First-principles data

When the tetragonal BaZrN₂ (001)/hexagonal YCuO₂ (11-20) interface is calculated with r2SCAN+rVV10, the ideal work of separation (W_sep) is 1.42 J/m², the closest atomic contact across the interface is 2.38 Å and the interface dipole is -1.31 eV. When Fm-3m GeTe(100) on R3m Sb2TeSe2(0001), fit 2 is calculated with r2SCAN+rVV10 with HSE06 band edges, the band offset VBM(film) − VBM(substrate) is 0.773 eV and the band offset CBM(film) − CBM(substrate) is 0.550 eV. We ran r2SCAN+rVV10 on the body-centered cubic Li (100)/orthorhombic YGe (111) interface and found that its ideal work of separation (W_sep) is 1.30 J/m², its closest atomic contact across the interface is 2.52 Å and its work function difference (film minus the substrate) is -0.730 eV. When the interface of ZnₓCd₁₋ₓSe (x = 0.1875) with Zn₀.₃₇₅Cd₀.₂₅Mg₀.₃₇₅S₀.₁₂₅Se₀.₈₇₅, coherently strained to (001)-oriented InP is calculated with HSE06 with spin–orbit coupling, the band offset CBM(second layer) − CBM(first layer) is 0.600 eV, the band offset VBM(first layer) − VBM(second layer) is 0.342 eV, the calculated band gap of the first layer is 1.46 eV and the calculated band gap of the second layer is 2.40 eV.